{"compound": "Sr3Zn3SiGe2", "space_group": "R32", "method": "hybrid DFT (HSE06)", "formation energy per atom [eV atom⁻¹]": -0.49}
{"compound": "Hf2TiSi2", "space_group": "P4/mbm", "method": "hybrid DFT (HSE06)", "remark": "doubtful: it includes the strain energy of another functional's geometry", "formation energy per atom [eV atom⁻¹]": -0.86}
{"compound": "Mo9NiSi6", "space_group": "C2", "system": "neutral Ni-on-Mo antisite (6-fold site), 32-atom cell", "method": "r²SCAN+rVV10", "density of states within about 0.4 eV of the Fermi energy [states/eV per atom]": 0.544}
{"compound": "thortveitite-type In₂Ge₂O₇", "space_group": "C2/m", "system": "Bi-on-Ge substitution, 1/6 substitution", "method": "DFT-PBEsol", "substitution energy E_sub [eV]": 3.68}